First-principles data

## rock-salt MgO, (001) film at -1% biaxial strain, space group I4/mmm, pseudocubic axes a ≤ b
DFT (PBEsol) results
remark: the same calculation in r2SCAN+rVV10 missed its lab check; r2SCAN+rVV10 missed a lab check of how strain shifts anatase's soft mode
ω_soft (E ∥ a): 423 cm^-1
frequency of the soft mode polarized along b: 423 cm^-1
soft-mode frequency ωs in the c direction: 366 cm^-1
soft-mode share of the a-axis lattice permittivity: 1
relative contribution of the soft mode to the lattice dielectric constant along b: 1
Δε_soft/ε_ion along c: 1

## rutile TiO₂ supercell (16 formula units) containing 1 oxygen vacancy and 2 Sc substituting for Ti, lowest arrangement found, stress-free, space group P1, the ideal rutile cell's axes a ≤ b
r2SCAN+rVV10 results
remark: this method missed its lab check; the rutile cell can't hold a distortion that may lower it; the cell is polar, so this may be a frozen ferroelectric's response; undoped rutile TiO2 comes out much too soft
ω_soft (E ∥ a): 203 cm^-1
frequency of the soft mode polarized along b: 197 cm^-1
soft-mode frequency ωs in the c direction: 44 cm^-1
soft-mode share of the a-axis lattice permittivity: 0.10
relative contribution of the soft mode to the lattice dielectric constant along b: 0.12
Δε_soft/ε_ion along c: 0.74

## 8-formula-unit perovskite SrTiO₃ cell containing 1 Al and 1 Nb in place of Ti atoms, lowest arrangement found, stress-free, space group Pm, pseudocubic axes a ≤ b ≤ c
DFT (PBEsol) results
remark: the same calculation in r2SCAN+rVV10 missed its lab check; the cell is polar, so this may be a frozen ferroelectric's response; omits the quantum motion that keeps real SrTiO3 non-polar
ω_soft (E ∥ a): 100 cm^-1
frequency of the soft mode polarized along b: 99 cm^-1
soft-mode frequency ωs in the c direction: 65 cm^-1
soft-mode share of the a-axis lattice permittivity: 0.11
relative contribution of the soft mode to the lattice dielectric constant along b: 0.14
Δε_soft/ε_ion along c: 0.88

## rutile-structured TiO₂, (001) film at +0.5% biaxial strain, space group I212121, the ideal rutile cell's axes a ≤ b
r2SCAN+rVV10 results
remark: this method missed its lab check; its symmetry isn't settled; r2SCAN+rVV10 missed a lab check of how strain shifts anatase's soft mode; undoped rutile TiO2 comes out much too soft
ω_soft (E ∥ a): 103 cm^-1
frequency of the soft mode polarized along b: 103 cm^-1
soft-mode frequency ωs in the c direction: 100 cm^-1
soft-mode share of the a-axis lattice permittivity: 0.50
relative contribution of the soft mode to the lattice dielectric constant along b: 0.50
Δε_soft/ε_ion along c: 1